Calculations on a CH3C(CH2)NH2 surface species on NiSi(010) with Ni and Si in the outermost layer (axis lengths b < a < c) with optB88-vdW//rev-vdW-DF2 (remark: the same calculation in rev-vdW-DF2 missed its lab check) yield a surface binding energy of the adsorbate, E_b (negative if bound) of -2.37 eV and a formation energy referenced to gas-phase CH4, NH3 and H2 of 0.85 eV.

Calculations on an F atom (in F2N; bonded to N; one of 2 alike) of reacted NF3 (split into F2N (on Ge) and F (on Ge)) on H–Ge(100)(2×1) with one Ge–H bond per dimer atom (θ = 0.78 nm⁻²) with r2SCAN on r2SCAN+rVV10 geometries (remark: other products may be lower) yield an atoms-in-molecules (AIM) charge on F in the ground state of -0.37 e.

With r2SCAN meta-GGA, we obtain for an O atom (bonded to 2 In and 1 Ga; 3.93 Å from the defect) at interstitial H (charge +1; as a hydroxyl; nearest metals Ga at 2.4 Å, In at 2.6 Å, Ga at 3.1 Å, Ga at 3.2 Å and In at 3.2 Å) in amorphous In-Ga oxide (In:Ga = 1:2) (remark: not checked against measurements; a learned potential made the glass; includes a lasting rearrangement of the glass; without the cell's charged background, about 0.2 eV higher per unit of positive charge; with the core hole its sign may differ) an O 1s binding energy shift in the initial-state approximation, relative to the O mean in the pristine film of 0.48 eV and an initial-state O 1s core-level binding energy shift relative to the same atom in the defect-free structure of 0.24 eV.

With RPBE, we obtain for grain boundary diffusion of Te along the Σ5 (310)[001] symmetric tilt grain boundary in fcc Rh (remark: the same calculation in r2SCAN missed its lab check) a solute segregation energy from the preferred site in bulk rhodium (negative for binding) of -0.96 eV.

With HSE06 hybrid DFT, we obtain for a Pt dopant on a Ga site (PtGa) in gallium arsenide (GaAs) (lowest-energy configuration for each charge state) (remark: the spin is unsure) a ΔE_f (q = 0) at a hydrostatic volume change ΔV/V_0 = -1.5% of -2 meV, a ΔE_f (q = 0) at a hydrostatic volume change ΔV/V_0 = +1.5% of 2 meV, a change in defect formation energy at -2% biaxial strain in the (001) plane, most favorable orientation, charge state 0 of -10 meV, a change in defect formation energy at +2% biaxial strain in the (001) plane, most favorable orientation, charge state 0 of -3 meV, an E_form(ε = -1%) − E_form(ε = 0), uniaxial σ ∥ [110], q = 0, lowest-energy orientation of -2 meV and an E_form(ε = +1%) − E_form(ε = 0), uniaxial σ ∥ [110], q = 0, lowest-energy orientation of 0 meV.

With RPBE//rev-vdW-DF2, we obtain for dissociation of adsorbed HCl into Cl* and H* on Ru(0001) at a Cl precoverage of 6.9 nm⁻² (surface cell area 1.02 nm²) (remark: the saddle is mainly another motion than the bond's breaking; it binds differently on the clean surface; the clean surface's value is doubtful) a ΔΔE_TS (covered − clean, each vs. gas phase) of 0.80 eV.

With HSE06 hybrid DFT, we obtain for a C dopant on a Si site (CSi) in beta-silicon nitride (net magnetization 1 μB (q = -3), 0 μB (q = -4)) (remark: one charge is never the lowest (negative U); it has rearranged away from the named sites; the same atoms are lower as another defect; an unsure charge correction) a mass-weighted displacement ΔQ between charge states -3 and -4 of 4.68 amu^½ Å and a max. atomic displacement, -3/-4 of 0.57 Å.

With DFT (PBEsol), we obtain for a single W adatom on Cu(111) with Sb in a quarter of its top layer (remark: the same calculation in r2SCAN+rVV10 missed its lab check on metal adatoms; the adatom is metastable, as it's lower once it enters or rearranges the surface; functionals disagree on its spin; the added element's arrangement is assumed) an adatom binding energy relative to the free atom (negative = bound) of -4.154 eV.

Calculations on Al(N(CH3)2)2* dissociation to Al(N(CH3)2)* + N(CH3)2* on the mixed Al/Ru termination of RuAl(110) with harmonic transition-state theory on r2SCAN+rVV10//rev-vdW-DF2 (remark: the same calculation in rev-vdW-DF2 missed its lab check on barriers; the slab's lower magnetic state isn't used) yield a log₁₀ of the forward rate constant k_f (s⁻¹) at 200 °C of 8.0, a log₁₀ of the forward rate constant k_f (s⁻¹) at 300 °C of 9.1, a log₁₀ of the forward rate constant k_f (s⁻¹) at 400 °C of 10.0 and a log10 of the site-normalized backward rate constant in s⁻¹ at unit coverages, 300 °C of 9.9.

Calculations on a N interstitial (N_i) in diamond (carbon) (net charge +1 e) with HSE06 (partly with r2SCAN force constants) + T-matrix (remark: not checked against measurements; from a small supercell, whose images affect the defect strongly) yield a frequency of the lowest phonon-scattering resonance, sharp or broad, determined from scattering phase shifts of 8.6 THz.

With r2SCAN meta-GGA, we obtain for tungsten carbide (WC) in P-6m2, #187 (WC-type, [2-1-10] tension under a constant hydrostatic pressure of 8 GPa, other stress components relaxed, stress and strain relative to the hydrostatic state) (remark: not checked against measurements) an ideal tensile strength (ITS, first local maximum in true stress) of 72.0 GPa and an engineering tensile strain at peak stress of 22.5 %.

With DD-PBE0 on HSE06 geometries, we obtain for a Co dopant on a Ti site (CoTi) in anatase (titanium dioxide) (charge +1, spin 1, about Cs symmetry, nucleus: Co with 6 O at 1.77 to 1.94 Å, part of the defect and with the most spin) (remark: transition-metal guests' couplings missed their lab check; a lower, rearranged state exists; the orbital term is left out, and may be large) an A_iso(⁵⁹Co) of -85.0 MHz and a b(⁵⁹Co) (defined by A_∥ = a + 2b) of -72.1 MHz.

Calculations on near-interface H interstitial in GeO2/Ge(001) (host a-GeO2, depth from interface 2: 0.3 Å, bonded neighbors: 1 O at q = +1, 1 O at q = -1) with HSE06 hybrid DFT (remark: one site in one model; shallow levels aren't counted; includes a wider rearrangement of the stack; the H stays a proton, with its electrons on the stack's own atoms) yield a charge state of lowest formation energy with E_F at the germanium valence band edge of 1 e and a stable charge q with the Fermi energy at the bottom of the Ge conduction band of -1 e.

With HSE06 (relaxed in HSE06), we obtain for O at an interstitial site in amorphous Ga-Zn oxide (Ga:Zn = 5:1 at. ratio) (where the defect of charge 0 is a peroxide species, each O coordinated to Ga and Zn, the first at 1.98 and 2.02 Å, the second at 1.89 and 2.06 Å, respectively) (remark: a learned potential made the glass; not checked against measurements, and a related check on crystals missed; one site in one model; includes a lasting rearrangement of the glass) a (0/1-) defect level below the bottom of the conduction band of 1.17 eV, a (0/2-) defect level above the top of the valence band of 1.82 eV and a (0/1-) defect level above the top of the valence band of 2.24 eV.

With RPBE on rescaled rev-vdW-DF2 geometries, we obtain for Pd in place of one Si atom 3.1 Å below the Ni-terminated δ-Ni2Si(100) surface (axes b < a < c) (remark: the same calculation in rev-vdW-DF2 missed its lab check on pure metals; a whole plane shifted sideways, so it may depend on the slab's size) an E_seg (vs. equivalent site 3.5 Å deep, negative when this site is preferred) of -0.03 eV.

With RPBE//r2SCAN+rVV10, we obtain for the etch step (*Si)(*SiH)Si(OH)2 + HF(g) → (*SiH)SiF(OH)2 + *SiH (HF breaking the Si-Si back bond; once the site has reacted with 1 H2O) on slab of Si(110) whose top-layer atoms are each capped with one H (1.25 nm² surface cell) (remark: not checked against measurements) an initial-state adsorption energy E_ad (negative for binding) of -0.28 eV and an E(product) − E(separated reactants) of -2.00 eV.

Calculations on a defect pair of a Hf dopant on a La site and interstitial O (Hf_La–O_i) in A-lanthanum oxide (lowest-energy configuration for each charge state) with HSEsol (remark: not checked against measurements) yield a lowest principal value of the defect elastic dipole, q = +1, Fermi energy at the valence-band maximum (expansion positive) of -4.0 eV, a middle eigenvalue of the elastic dipole tensor, charge state +1, E_F at the valence band maximum (positive for lattice expansion) of -0.9 eV and a highest elastic dipole principal value for the defect with charge +1, Fermi level at the top of the valence band (expansion positive) of 8.7 eV.

With r2SCAN on HSE06 geometries, we obtain for C on O's site next to a vacancy of O in HfO2 in Pca21 (charge +1, spin 1/2, on the O site with 4 Hf at a mean 2.18 Å and the O site with 4 Hf at a mean 2.18 Å, about C1 symmetry, nucleus: C with 4 Hf at 2.15 to 2.44 Å, part of the defect and with the most spin) (remark: this charge is never the stable one; the electron may be partly the host's own; in a test radical the isotropic part was over 25% off the all-electron value) an isotropic ¹³C hyperfine coupling constant of 93.4 MHz and a dipolar ¹³C hyperfine coupling constant T (A∥ = a_iso + 2T) of 59.1 MHz.

Calculations on migration of the He interstitial in trimolybdenum silicide (Mo3Si) in Pm-3n, #223 with r2SCAN meta-GGA (remark: not checked against measurements) yield a classical energy barrier to three-dimensional migration (no ZPE) of 0.26 eV and a migration energy for three-dimensional diffusion including zero-point energy of 0.25 eV.

Calculations on a Ga interstitial (Ga_i) in Nb4N3 in I4/mmm, #139 with optB86b-vdW on r2SCAN geometries (remark: not checked against measurements) yield a solution energy of Ga relative to bulk Ga of 3.57 eV.

With PBEsol ΔSCF on r2SCAN+rVV10 geometries, we obtain for an F atom (bonded to 3 Co of the surface; one of 2 alike) of reacted SF4 (split into F2S (on Co) and 2 × F (on Co)) on adsorbate-free Co(0001) (θ = 1.19 nm⁻²) (remark: not checked against measurements; other products may be lower) a ΔE_B(F 1s) + Φ(adsorbate-free surface), relative to the average over 4 F bonded to S in gaseous SF4 of -4.94 eV.

With r2SCAN meta-GGA, we obtain for an O atom (bonded to 1 In and 2 Ga; 2.35 Å from the defect) at interstitial H (charge -1; as H on metal; nearest metals Ga at 1.6 Å, Ga at 2.3 Å, Ga at 2.5 Å, Ga at 2.7 Å and Ga at 3.0 Å) in amorphous In-Ga-Zn oxide (In:Ga:Zn = 2:3:1) (remark: such values missed their lab check; a learned potential made the glass; usually not the lowest form at this charge) a ¹⁷O C_Q of 6.33 MHz and a η (EFG) of 0.21.

With HSE06 hybrid DFT, we obtain for near-interface H interstitial in HfSiO4/Si(001) (in a-HfSiO4 at a distance of 0.2 Å from interface 1, where the upper Si(001) surface meets HfSiO4, attached to 1 Si when q = +1 and 1 Si when q = -1) (remark: one site in one model; one charge is only metastable; not converged with the cell's size; its depth differs with its charge; this method missed its lab check) a Fermi energy relative to the Si VBM at which charge states +1 and -1 are equally stable of 1.23 eV, an E_C − E_t (+1/-1, Si) of -0.10 eV, a (+1/-1) charge transition level above the VBM of amorphous HfSiO4 of 3.99 eV and a conduction band minimum of amorphous HfSiO4 minus the (+1/-1) charge transition level of 1.91 eV.

Calculations on polar orthorhombic (space group No. 29) Hf0.5Zr0.5O2 co-substituted with Ga (3.12% of cation sites) and Sc (3.12% of cation sites) plus compensating O-site vacancies (1.56% of O sites) (zero pressure, one Hf15Zr15GaScO63 SQS) with HSE06 hybrid DFT (remark: not checked against measurements) yield a polycrystalline bulk modulus in the Hill approximation of 206 GPa and a polycrystalline shear modulus in the Hill approximation of 102 GPa.

With LAK ΔSCF on r2SCAN geometries, we obtain for an O atom (neighbours Zn at 1.95 Å (which has 5 O), In at 2.08 Å (5 O), In at 2.10 Å (5 O); 2.4 Å from the defect) at interstitial H (charge -1; as H on metal; nearest metals In at 1.9 Å, In at 2.5 Å, In at 2.5 Å, Zn at 2.5 Å and Ga at 2.7 Å) in amorphous In-Ga-Zn-O (In:Ga:Zn = 2:1:3) (remark: not checked against measurements; a learned potential made the glass; usually not the lowest form at this charge; without the cell's charged background, about 0.2 eV higher per unit of positive charge) an O 1s core-level shift (CLS) from the mean O binding energy in the pristine film of -0.72 eV.

Calculations on a shorted capacitor of wurtzite Al0.67Sc0.33N (0001) between Pt(111) electrodes (8 cation planes thick, ordered alloy with zigzag chains of the rarer cation, fcc Pt strained to fit the film, abrupt single-domain model, polarized from bottom to top, with one added H atom in the layer of cation plane 4 from the bottom, one per 55 Å², neutral cell) with RPBE on r2SCAN+rVV10 geometries (remark: not checked against measurements) yield an added-H formation energy with H2 at 0 K as reference, no corrections of 0.70 eV.

Calculations on F⁻-mediated splitting of Ti(OH)3-OTi(OH)3 (TiO2 model cluster) at its Ti–O bond under aqueous conditions (4 additional explicit water molecules, 1 M etchant, pathway in which the metal first binds the incoming group) with LC-ωPBE-D3(BJ)/SMD//B3LYP-D4 (remark: this method missed its lab check; the metal has fewer neighbors than in many solids, so may react far more easily than its film; the metal may hold too few waters; ωB97M-V's barriers on metals are below measured ones; forms with a further bridge, which can be much lower, were left out) yield a ΔG‡ at 25 °C (maximum rise in G from the reactants or any prior minimum) of 35.5 kJ mol⁻¹ and a log₁₀(k_TST/s⁻¹) per bond (25 °C, [etchant] = 1 M) of 6.6.

Calculations on a defect pair of a N dopant on an O site and a vacant Mg site (NO–VMg) in magnesium oxide (MgO) (charge q = +1, electron spin 1, symmetry ≈ Cs) with HSE06 hybrid DFT yield a total net spin on magnesium atoms of 0.07 electrons, a total net spin on nitrogen atoms of 1.40 electrons and a total net spin on oxygen atoms of 0.53 electrons.

Calculations on a defect pair of a Mg dopant on a Ga site and a vacant Ga site (MgGa–VGa) in β-gallium oxide (on two Ga sites with 4 and 6 O neighbours (mean bond lengths 1.84 and 2.00 Å, respectively), total moment 1 μB at q = +1 and 2 μB at q = 0, metastable geometry at q = +1 and 0) with r2SCAN + one-dimensional multiphonon theory with HSE06 coupling (remark: the same atoms are lower as another defect; may be a broken-symmetry spin state; one charge is never the lowest (negative U); the pair isn't bound at some charges; the carrier changes its orbital on the way; other routes probably dominate; such values missed their lab check badly, and real capture can be far faster) yield a direct MPE electron capture cross section at 300 K (initial charge +1) of 1.5e-22 cm².

With r2SCAN+rVV10, we obtain for rock salt Zn0.67Mg0.33O with Sc on 4.17% of the cation sites and compensating vacancies on 2.08% of the cation sites (stress-free, one quasi-random Zn29Mg16Sc2O48 cell) (remark: this method missed its lab check) a relative energy with respect to the wurtzite phase of -29.4 meV per formula unit.

With r2SCAN+rVV10, we obtain for initially clean ZrN(100) after adsorption of 9.5 S atoms per nm² (0.84 nm² surface cell) (remark: a rebuilt layer, which a real surface needn't reach; the slab may be too thin) a mean QTAIM (Bader) atomic charge in the starting surface, surface Zr subsequently bonded to 2 added S of 1.99 e, a mean net atomic charge (Bader) after modification, surface Zr with 2 added S neighbors of 2.29 e, a mean interatomic distance, prior to modification, along the Zr–N back bonds that stay intact, for surface Zr binding 2 added S of 2.293 Å and a ⟨d(Zr–N)⟩ of the intact back bonds after modification for surface Zr bonded to 2 of the added S atoms of 2.259 Å.

Calculations on the aqueous cleavage of the Si-O bond of SiF-O at a corner of the prism Si6O9, on the edge between its two triangles, whose other corners bear H (a cluster model of SiO2) by HF with H3O⁺ (3 further explicit waters, etchant at 1 mol/L, its parts already together, associative path) with PBE0-D3(BJ)/SMD//B3LYP-D4 (remark: this method missed its lab check) yield a ΔG of the reactant complex vs. separated reactants (25 °C) of 33.2 kJ mol⁻¹, a Gibbs free energy of the first transition state (Si-F bond formation and H transfer) relative to the separated reactants at 25 °C of 59.4 kJ mol⁻¹, a relative Gibbs energy of the intermediate adduct (25 °C, separated reactants taken as zero) of 50.0 kJ mol⁻¹, a ΔG_TS2 (Si-O breaking + H transfer, T = 25 °C, relative to the free reactants) of 68.9 kJ mol⁻¹ and a ΔG_PC relative to isolated reactants (T = 25 °C) of 21.2 kJ mol⁻¹.